When a (11-20)-oriented surface of ordered Cd₀.₇₅Zn₀.₂₅S₀.₅Te₀.₅ (#156) (6.4 Å slab) is calculated with N12-SX, the calculated direct gap Eg,dir is 2.658 eV.
When Co substituting for Pt (11-fold site) in MnPt5P (P4/mmm) (1 in 20) is calculated with HSE, the electronic DOS in a window of about ±0.4 eV centered on the Fermi energy is 0.265 states/eV per atom, the degree of spin polarisation around EF is 11.98 %, the net spin magnetization integrated over the cell is 21.5 μ_B and the largest on-site spin moment is 4.466 μ_B.
We ran r²SCAN on Rh₁₁MoTi₄ (#38) (close dopant pair) and found that its shortest Mo–Mo distance is 2.644 Å.
We ran GGA-PBEsol on a (010)-oriented surface of Y₆CSe₅ (#12) (17.8 Å slab) and found that its workfunction is 2.99 eV.
We ran LDA on a (001)-oriented surface of Sn₄Ag₃ (#12) (16.6 Å slab) (remark: doubtful) and found that its electronic DOS in a window of about ±0.2 eV centered on the Fermi energy is 0.397 states/eV per atom.
When a freestanding sheet of Al₂Mg₂S₃Te₂ (#164) (2-layer slab) is calculated with r²SCAN+D3(BJ), the cleavage energy is 0.27 J/m2.
When Au_Ir in Ir₃Cr (#221) (on 1 of 24 sublattice sites) is calculated with GGA-PBEsol (remark: doubtful), the net spin magnetization integrated over the cell is 10.39 μ_B.
We ran GGA-PBEsol on Ga4Al4NP7 (P1) (remark: doubtful: it relaxed to a cell whose proportions differ from the given one's by over 8%) and found that its calculated width of the largest electronic gap close to EF is 0.237 eV and its calculated energy gap between occupied and unoccupied states is 0.237 eV.